First-principles data

[LAK ΔSCF on r2SCAN geometries] In-Ga-Zn oxide (amorphous, 3:1:2 metal atomic ratio), In atom (with a share of the trapped electrons; neighbours O at 2.08, 2.09, 2.14 and 2.14 Å; H at 1.98 Å; nearest metal Zn at 3.11 Å; 1.98 Å from the defect) at an O vacancy holding one H (charge -1; as H on metal; the missing O was bonded to 3 In and 1 Zn; nearest metals In at 1.7 Å, In at 2.1 Å, In at 2.5 Å, In at 2.7 Å and Zn at 3.7 Å) (remark: not checked against measurements; a learned potential made the glass; it may ionize in a larger cell; metals trap two of the electrons, and in HSE06 such forms are almost never as stable as charge +1; without the cell's charged background, about 0.2 eV higher per unit of positive charge): core-level In 3d binding-energy shift (relative to its element's mean in the defect-free film) = -0.46 eV